Calculated properties

formula & system & method & remark & quadrupole coupling C_Q of ¹⁷O [MHz] \\
\hline
low-density a-InGaZnO4 (ρ = 5.24 g/cm³) & O atom (bonded to 2 In and 1 Zn; 3.39 Å from the defect) at interstitial H (charge +1; as a hydroxyl; nearest metals Zn at 2.6 Å, Zn at 2.6 Å, In at 2.8 Å, In at 2.9 Å and Ga at 3.2 Å) & LAK on r2SCAN geometries & such values missed their lab check; a learned potential made the glass & 4.67 \\
amorphous indium gallium oxide with an atomic In:Ga ratio of 3:1 & O atom (bonded to 4 In; 3.18 Å from the defect) at interstitial H (charge +1; as a hydroxyl; nearest metals In at 2.5 Å, In at 2.6 Å, In at 2.8 Å, In at 2.9 Å and In at 2.9 Å) & HSE06 on r2SCAN geometries & such values missed their lab check; a learned potential made the glass & -2.71 \\